First-principles data

* RhF6 adsorbed on Si-terminated MnP-type RhSi(011) (axes b < a < c) precovered with 7.6 CH3 per nm², 1.58 nm² surface supercell: rev-vdW-DF2 (remark: the layer rearranges into a higher form than its reference, and a lower one may exist; the search may have missed a lower arrangement of the layer) shortest bond from adsorbate F to surface Si 1.68 Å, shortest bond from adsorbate F to surface Rh 2.30 Å, longest Rh-F bond length within the adsorbate 2.28 Å